formula & space group & case & functional & τ_true(γ = 21%) [GPa] & τ_true(γ = 24.5%) [GPa] & τ_true(γ = 28%) [GPa] & τ_true(γ = 31.5%) [GPa] \\
\hline
Al1 N1 & P63mc & wurtzite-type, shear along [1-100] on (0001) superimposed on a constant 8 GPa hydrostatic pressure, other stresses relaxed, stress and strain excluding the hydrostatic preload & r2SCAN & 19.6 & 20.7 & 20.9 & 20.2 \\